## Zr2NTe (space group Pmm2)
GGA-PBE results
ρ_calc: 7.332 g/cm³
mean NN distance: 2.527 Å
a-axis lattice constant: 3.276 Å
unit cell dimension b: 3.426 Å
c-axis length: 6.539 Å
first-shell ⟨d⟩ at the Zr site: 2.440 Å

## Li2VSe2 (space group P-4m2), spins alternating (110) planes
GGA-PBEsol results
ρ_calc: 3.659 g/cm³
mean NN distance: 2.512 Å

## SbBN2 (space group P-6m2)
rVV10 results
remark: without LO-TO splitting
highest phonon wavenumber at q = 0 (without LO–TO splitting): 690 1/cm

## zincblende niobium nitride
revPBE results
average DOS within approximately ±0.2 eV of the Fermi level: 0.693 states/eV per atom
mean carrier speed at the Fermi energy: 3.738 10⁵ m/s